Task: estimate the DFT-PBEsol result for Ni2NpSi2 (No. 139) ((110)-plane biaxial strain: +1.5%).
Answer: cell parameter a 3.869 Å, mean NN distance 2.427 Å, d_max from Si to its first coordination shell 2.410 Å and perpendicular strain ε⊥ along the (110) normal -1.450 %
Experimentally, unstrained Ni2NpSi2 (ThCr2Si2 type, I4/mmm) has a = 3.935, c = 9.466 Å.

Q: What does PBEsol+D3(BJ) give for K4Cs2I5Br (No. 38)?
A: The calculated lowest direct bandgap is 3.676 eV.

Task: estimate the rev-vdW-DF2 result for SiCl3 (No. 148) ((0001)-plane biaxial strain: -0.8%).
Answer: me* 1.44 m0

Q: What does AM05 give for CaCu5-type Co5Y (ε = +2% along [11-20], all other strain components zero)?
A: The density of states within about 0.2 eV of the Fermi energy is 1.613 states/eV per atom, the spin polarization P close to the Fermi level is -75.71 % and the highest spin magnetic moment among all atomic sites is 1.443 μ_B.
When unstrained Co5Y (CaCu5 type, P6/mmm) is measured, the ordered moment is 1.74 μB (for Co, neutron diffraction).

Task: estimate the DFT-r2SCAN result for AuCuAgI2Br2 (No. 40).
Answer: average volume per atom 31.0 Å³/atom

Q: What does DFT (LDA) give for SnCo2Fe (No. 123) (under biaxial strain of +1.6% in the (001) plane, other dimensions fixed)?
A: The density of states within about 0.2 eV of the Fermi energy is 1.046 states/eV per atom, the average vF is 2.190 10⁵ m/s, the spin polarization P close to the Fermi level is -59.95 % and the highest spin magnetic moment among all atomic sites is 2.869 μ_B.

Q: What does PET-OMat-S (machine-learned potential) give for Pb2BaK2Te4 (No. 12)?
A: The lowest ω_opt(Γ) (< 0 if imaginary) is 29.41 cm⁻¹.

Task: estimate the GW (G0W0@r2SCAN) result for Al10MgO16 (No. 160) (uniaxial [1-100] strain of -1.6%).
Answer: calculated lowest direct bandgap 7.762 eV

Task: estimate the DFT-HSE06 result for ordered InP0.8Sb0.2 (No. 160).
Answer: calculated band gap 0.00 eV

Task: estimate the DFT-HSE06 result for AgScO2 (No. 194).
Answer: calculated density 5.510 g/cm3, mean NN distance 2.086 Å, cell parameter a 3.224 Å, unit-cell parameter c 12.37 Å and ⟨d⟩ from the Sc site to its 6 NNs 2.122 Å

Q: What does revTPSS give for MAX-phase GaNb2C?
A: The average volume per atom is 14.4 Å³/atom.

Q: What does DFT-PBEsol give for In4AlAs4Sb (Imm2)?
A: The ΔEf is -0.19 eV per atom.

Task: estimate the DFT-r2SCAN result for Si5C (P2/m) (-2.25% biaxial strain in the (001) plane, other dimensions held).
Answer: density of states within about 0.4 eV of the Fermi energy 0.092 states/eV per atom

Task: estimate the GW (G0W0@HSE06) result for CuAu-ordered CuInS2 (P-4m2) (-1.6% biaxial strain in the (001) plane).
Answer: absorption edge at α = 10 μm⁻¹ 2.465 eV, 589 nm reflectivity 23.29 %, n(589 nm) 2.821, extinction coefficient κ (λ = 589 nm) 0.331, n(193 nm) 2.518 and extinction coefficient κ (λ = 193 nm) 1.416
When unstrained CuInS2 (chalcopyrite, I-42d) is measured, the refractive index is 2.6.

Q: What does DFT-PBEsol give for IrCo5Ti6 (No. 71)?
A: The density of states within about 0.4 eV of the Fermi energy is 1.067 states/eV per atom, the spin polarization P close to the Fermi level is 16.50 % and the highest spin magnetic moment among all atomic sites is 0.952 μ_B.

Task: estimate the DFT (LDA) result for SnSi8C (R3m) (at 9 GPa).
Answer: density of states within about 0.2 eV of the Fermi energy 0.160 states/eV per atom